Calculated properties

Q: What does ωB97M-V//ωB97X-D3(BJ) give for gaseous SnMeF2 (name: difluoro(methyl)tin) (remark: not checked against measurements)?
A: The vertical ionization energy is 9.34 eV, the adiabatic ionization energy is 8.34 eV, the vertical electron affinity is 2.33 eV, the adiabatic electron affinity is 2.87 eV and the anion vertical detachment energy is 3.17 eV.

Q: What does r2SCAN-D4//ωB97X-D3(BJ) give for gaseous IrI(CO) (name: carbonyliodoiridium) (remark: not checked against measurements; a ground state's spin is unsure)?
A: The vertical ionization energy is 8.83 eV, the adiabatic ionization energy is 8.59 eV and the adiabatic electron affinity is 3.27 eV.

Task: estimate the r2SCAN-D4//ωB97X-D3(BJ) result for gaseous MoCl2(NMe2) (name: dichloro(dimethylamido)molybdenum) (remark: not checked against measurements).
Answer: vertical ionization energy 7.83 eV, adiabatic ionization energy 7.45 eV, vertical electron affinity 0.70 eV, adiabatic electron affinity 1.21 eV and anion vertical detachment energy 2.01 eV

Task: estimate the B2GP-PLYP-D3(BJ)//ωB97X-D3(BJ) result for gaseous NbO2Br (name: bromodioxoniobium) (remark: not checked against measurements; spin-contaminated).
Answer: vertical ionization energy 11.39 eV